## NbMo2Si6 (space group No. 21)
MACE-MPA-0 (machine-learned potential) results
remark: without LO-TO splitting
highest phonon wavenumber at q = 0 (without LO–TO splitting): 408 1/cm